DFT results

1. gas-phase reaction AlCl2(acac) → AlCl(acac) + Cl, acac: acetylacetonato: a collision-limit estimate on CCSD(T)//PBE0-D3(BJ) (remark: not checked against measurements) log₁₀ of the upper-bound high-pressure-limit rate coefficient in s⁻¹ at 200 °C -40.2, log₁₀ of the upper-bound high-pressure-limit rate coefficient in s⁻¹ at 300 °C -30.1, log₁₀ of the upper-bound high-pressure-limit rate coefficient in s⁻¹ at 400 °C -23.1
2. amorphous indium gallium oxide with an atomic In:Ga ratio of 1:1, O atom (bonded to 3 Ga; 3.03 Å from the defect) at an O vacancy holding one H (charge -1; as H on metal; the missing O was bonded to 3 In and 1 Ga; nearest metals Ga at 1.7 Å, In at 1.8 Å, In at 2.5 Å, Ga at 3.6 Å and Ga at 3.7 Å): r2SCAN (remark: not checked against measurements; a learned potential made the glass; metals trap two of the electrons, and in HSE06 such forms are almost never as stable as charge +1; without the cell's charged background, about 0.2 eV higher per unit of positive charge; with the core hole its sign may differ) initial-state O 1s core-level binding energy shift relative to the O average in the defect-free film 0.43 eV, O 1s binding energy shift without final-state effects, relative to the same atom in the absence of the defect -0.42 eV
3. beta-Si3N4, Si-site Zn (ZnSi), total spin moment of 2 μB in the 0 charge state and 1 μB in the -1 charge state: HSE06 + one-dimensional multiphonon theory (remark: from an extrapolated curve; near or past the s-wave limit, so it only shows fast capture; such values missed their lab check badly, and real capture can be far faster) hole capture cross-section σp at 300 K via direct multiphonon emission, defect charge q = -1 before capture 2.7e-12 cm², hole capture cross-section σp at 150 K via direct multiphonon emission, defect charge q = -1 before capture 5.4e-12 cm², hole capture cross-section σp at 450 K via direct multiphonon emission, defect charge q = -1 before capture 1.7e-12 cm², Cp (300 K, direct multiphonon capture, defect charge q = -1 before capture) 3.1e-05 cm³/s, activation energy of the hole capture cross section near 300 K for charge state -1 -0.03 eV
4. ferroelectric o-phase (Pca21) Hf0.5Zr0.5O2 (111) layer between two grounded Ru (0001) contacts, 6 cation planes thick, ordered alloy, hcp Ru strained to fit the film, abrupt single-domain model, polarization counted from cubic fluorite, with 1/2 H added for each outermost cation at its top interface, polarized toward the top interface, planes counted from the interface that the polarization points away from: r²SCAN+rVV10 (remark: not checked against measurements) Fermi-level density of states of cation layer 1 0.089 per eV per cation, Fermi-level density of states of cation layer 2 0.0052 per eV per cation, Fermi-level density of states of cation layer 3 0.00026 per eV per cation, Fermi-level density of states of cation layer 4 0.00019 per eV per cation, Fermi-level density of states of cation layer 5 0.0046 per eV per cation, Fermi-level density of states of cation layer 6 0.075 per eV per cation
5. Cu(CN)4³⁻ (aq), tetrahedral, singlet, ligand bound by 4 C; ligand, in any protonation state: cyanide: B3LYP-D4/C-PCM with no outer waters d(Cu–C_ligand) 2.031 angstrom
6. wurtzite AlN with Y on 16.7% of the cation sites, (0001) film at +1% biaxial strain, one quasi-random Al40Y8N48 cell: PBEsol (remark: not checked against measurements) a 3.263 angstrom, c-axis length 5.027 angstrom
7. zincblende Al0.75Sc0.25N with 16.7% Gd cation substitution, zero stress, one Al28Sc12Gd8N48 special quasirandom structure (SQS): HSE06 on r²SCAN+rVV10 geometries (remark: this method missed its lab check; 4f levels left out) calculated electronic band gap (counting any defect levels) 3.63 eV
8. bare Co(0001), reaction MoOF4 → MoF4* + O*, 0.84 nm² cell: rev-vdW-DF2//r²SCAN+rVV10 (remark: not checked against measurements; a structure isn't fully relaxed) reaction energy with the products still adsorbed, referenced to the separated reactants -1.13 eV
9. diamond cubic Si (Fd-3m), Zn on Si's site next to a vacancy of Si, charge -1, spin 1/2, about Cs symmetry, nucleus: Si with 4 Si at 2.36 to 2.38 Å, 4.01 Å from the atom with the most spin: DD-PBE0 on HSE06 geometries (remark: the isotropic part lacks core polarization) isotropic HFCC of ²⁹Si -11.7 MHz, A_dip(²⁹Si) (A∥ = A_iso + 2A_dip) -1.92 MHz
10. surface reaction Al(CH3)2(ads) + MoO2I2(ads) → Al(CH3)2I(ads) + MoO2I(ads) on Mo(321): optB88-vdW//rev-vdW-DF2 (remark: this method puts whole depositions too far uphill) reaction energy with each species adsorbed separately 0.43 eV
11. diffusion of the Ti self-interstitial along the (131) twin boundary in C54 TiSi2, with a the shortest axis and c the longest: RPBE (remark: not checked against measurements; a path might leave an antisite behind) ΔEm ([10-1]) 1.55 eV
12. adlayer of CuCp on Cu(111), surface cell area 0.9 nm²: rev-vdW-DF2 (remark: not checked against measurements; lies above a mixture of thinner and denser layers in rev-vdW-DF2) integral formation energy per adsorbate at 2.2 nm⁻², Cu(s)/CH4(g)/H2(g) references 5.78 eV
13. metathesis reaction SiH3N(CH3)2 + AlCl3 → SiH2ClN(CH3)2 + AlHCl2 in the gas phase: transition-state theory with Eckart tunneling on CCSD(T)//ωB97X-D3(BJ) (remark: not checked against measurements; the pair may be trapped as a complex) log10 of the bimolecular rate constant in cm³/(molecule·s) at 100 °C (high-pressure limit) -19.4, log10 of the bimolecular rate constant in cm³/(molecule·s) at 200 °C (high-pressure limit) -18.5, log10 of the bimolecular rate constant in cm³/(molecule·s) at 300 °C (high-pressure limit) -18.0, log10 of the bimolecular rate constant in cm³/(molecule·s) at 400 °C (high-pressure limit) -17.6
14. single I dopant replacing a host atom 3.0 Å under the Ru(10-10) surface: rev-vdW-DF2 (remark: this method missed its lab check on pure metals) E_sub (I from HI(g) − ½H2(g), Ru to Ru(s)) 3.79 eV, solute segregation energy (zero at the corresponding site 4.6 Å deep, negative where this site is more stable) 0.15 eV
15. the reaction CH3CHNCH3* → CH3CNCH3* + H* on Ru/Si-terminated CsCl-type RuSi(110): optB88-vdW//rev-vdW-DF2 (remark: the same calculation in rev-vdW-DF2 missed its lab check) activation energy (Ea) relative to the adsorbed reactant state 0.55 eV, ETS − E(gas-phase reactant) -0.57 eV
16. a shorted capacitor of tetragonal (P4mm) KNbO3 (001) between MoO2-ended SrMoO3(001) electrodes, 17 cation planes thick, ending in KO, cubic perovskite SrMoO3 strained to fit the film, abrupt single-domain model: r²SCAN+rVV10 (remark: not checked against measurements) electrode ε2 (lower principal value, matched to film, tensile +) -0.3 %, maximum in-plane principal strain applied to the electrode to match the film (positive for tension) -0.3 %
17. OH-terminated amorphous SiO2 (4.1 OH nm⁻²), Hf(NO3)4 adsorbed on a full inhibitor layer of acetic acid (bound by AcOH + OH* → C2H3O2* + H2O; 3.4 per nm²), less one molecule per cell,, surface cell area 1.45 nm², p = 10 Pa: transition-state theory on HSE06-D3(BJ)//r²SCAN+rVV10 (remark: not checked against measurements; one patch of a glass that a learned potential made; the slab has a lower form; with estimated vibrations) common logarithm of the fraction of sites occupied by the intact molecule at equilibrium at 250 °C, disregarding reactions -4.1
18. surface reaction COOH_ads → CO_ads + OH_ads over Ir(111): rev-vdW-DF2 C–O distance in the transition state, breaking bond 1.67 angstrom, modulus of the imaginary harmonic frequency of the transition structure on a rigid slab 233 1/cm, q_ads(TS), net Bader charge -0.33 e, change in forward activation energy on including zero-point energy -0.07 eV
19. e + SeI4 → I + SeI3+ + 2e (dissociative ionization, gas phase): PBE0-D3(BJ)//ωB97X-D3(BJ) (remark: not checked against measurements) reaction threshold energy from thermochemistry at 0 K 8.32 eV
20. HfZrO4 (hafnium zirconium oxide) (Cmmm, no. 65), Zr-site Pb (PbZr): r2SCAN (remark: this charge state isn't settled) dNN(Pb–O) at q = +1 2.13 angstrom, lead displacement from the lattice site in the +1 charge state 0.09 angstrom
21. bare (100) face of TiN, N atom (bonded to 2 C and Zr, and to Ti of the surface; one of 3 alike) of intact adsorbed Zr(NMe2)4, adsorbed at a surface density of 0.86 × 10¹⁴ per cm²: r²SCAN ΔSCF on r²SCAN+rVV10 geometries (remark: not checked against measurements) initial-state part of the N 1s shift (relative to N bonded to 2 C and Zr in gaseous Zr(NMe2)4, after adding the adsorbate-free surface's work function) 0.82 eV
22. diamond-cubic Ge, substitutional Bi (BiGe): HSE06 + a hydrogenic model with r²SCAN's band mass (remark: an unsure finite-size correction; spin-orbit coupling matters here, and is left out; too shallow, from the light mass at Γ; this method missed its lab check) (+1/0) charge transition level above the VBM 0.76 eV, (+1/0) charge transition level below the CBM 0.00 eV; vs experiment: Ge (Fd-3m): defect level below the conduction band = 12 meV (for Bi, donor, ground state A1)
23. near-interface oxygen vacancy in a-HfO2/a-InGaZn4O7, 2.9 Å into the amorphous InGaZn4O7 from interface 2, total charge 0, reaction: the O vacancy + H2 → 2 H on its cations: r²SCAN + harmonic transition-state theory (remark: one path at one site in one model; only H's modes are counted; no tunnelling; not checked against measurements) hydrogen-to-deuterium isotope effect on the backward reaction rate at 125 °C 2.0, hydrogen-to-deuterium isotope effect on the backward reaction rate at 400 °C 1.6
24. low-density a-InGaZnO4 (ρ = 5.24 g/cm³), O atom (bonded to 1 In, 1 Ga and 1 Zn at 1.84 to 2.08 Å), quenched structure 6, no defects: LAK on r²SCAN geometries (remark: such values missed their lab check; a learned potential made the glass) ¹⁷O quadrupolar coupling constant C_Q 4.42 MHz
25. OH-terminated amorphous HfO2 (6.7 OH nm⁻²), reaction O-[C4H12NSi]* + HfCp(OMe)3 → O-Hf(C5H5)(OMe)2* + [C4H12NSi]OMe (HfCp(OMe)3 = (cyclopentadienyl)trimethoxohafnium) at a full inhibitor layer of bis(dimethylamino)dimethylsilane (bound by SiMe2(NMe2)2 + H* → SiC4H12N* + C2H7N; 1.7 per nm²), surface cell area 1.19 nm², p = 10 Pa: transition-state theory on HSE06-D3(BJ)//r²SCAN+rVV10 (remark: not checked against measurements; no saddle was found; one patch of a glass that a learned potential made; the products lie above the transition state; with estimated vibrations) decadic logarithm of the reaction probability per incident molecule at 250 °C -11.3
26. CuAl2 intermetallic (I4/mcm, no. 140), I_i diffusion, migration through the Al site with I kicking out its occupant, in the [001] direction of maximum diffusivity, 1 bar I2 atmosphere, extrapolated from infinite dilution without compound formation: r²SCAN + harmonic transition-state theory (remark: not checked against measurements; the small cell strains the interstitial, raising its energy; the small cell strains the saddle, raising its energy; the whole cell distorts at a saddle, so it may depend much on the cell's size; one saddle of the network is mostly a move of host atoms, with an assumed prefactor) log₁₀[Φ/(atoms m⁻¹ s⁻¹)] at 100 °C -54.0, log₁₀[Φ/(atoms m⁻¹ s⁻¹)] at 400 °C -22.3, log₁₀[Φ/(atoms m⁻¹ s⁻¹)] at 800 °C -7.4
27. gaseous CaO, name: calcium monoxide: B2GP-PLYP-D3(BJ)//ωB97X-D3(BJ) (remark: not checked against measurements) vertical ionization energy 6.92 eV, IE_ad 6.70 eV, vertical EA 0.76 eV, EA (adiabatic) 0.89 eV, anion vertical detachment energy 0.85 eV
28. Ar + Os system (two neutral atoms in free space), lowest electronic state obtained, classical binary collision, repulsive part of the potential only, energy in the centre-of-mass frame: scalar-relativistic ωB97M-V (remark: not checked against measurements) momentum-transfer cross section at 100 eV 4.19 Å², momentum-transfer cross section at 300 eV 2.63 Å², momentum-transfer cross section at 1000 eV 1.43 Å², momentum-transfer cross section at 3000 eV 0.741 Å²
29. single Ag atom on freestanding h-BN monolayer with a 21.8° tilt grain boundary of pentagon-heptagon (5-7) pairs containing B-B bonds, adsorbed from above: r²SCAN+rVV10 (remark: this method missed its lab check) z coordinate relative to the sheet's mid-plane 2.43 angstrom
30. amorphous In-Zn oxide (In:Zn = 1:2), O atom (neighbours Zn at 1.89 Å (which has 3 O), Zn at 1.99 Å (3 O), Zn at 2.03 Å (4 O), Zn at 2.31 Å (5 O), In at 2.64 Å (6 O); 2.53 Å from the defect) at an O vacancy (charge +1; the missing O was bonded to 3 Zn; nearest metals Zn at 1.7 Å, Zn at 1.8 Å, Zn at 2.1 Å, Zn at 2.9 Å and Zn at 3.2 Å): r2SCAN (remark: not checked against measurements; a learned potential made the glass; it may ionize in a larger cell; this form is never the stable one in HSE06) ¹⁷O isotropic hfcc -39.2 MHz, ¹⁷O HFC tensor principal value of least magnitude -27.9 MHz, principal ¹⁷O hyperfine coupling constant of intermediate magnitude -28.1 MHz, largest-magnitude ¹⁷O A-tensor principal component -61.7 MHz
31. NH⁻ formation from gaseous HNSi by electron-induced ion-pair dissociation with loss of Si⁺, parent molecule: iminosilylene: B2GP-PLYP-D3(BJ)//ωB97X-D3(BJ) (remark: not checked against measurements) reaction threshold energy from thermochemistry at 0 K 14.22 eV
32. alpha-quartz GeO2, O-site N (NO), charge 0, spin 1/2, about C1 symmetry, nucleus: N with 2 Ge at 1.82 to 1.83 Å, part of the defect and with the most spin: PBEsol on HSE06 geometries isotropic hyperfine parameter A_iso of ¹⁴N 18.9 MHz, ¹⁴N anisotropic hyperfine constant b (A∥ = a + 2b) 38.7 MHz, spin density integrated over the atom's Voronoi cell 0.868 electrons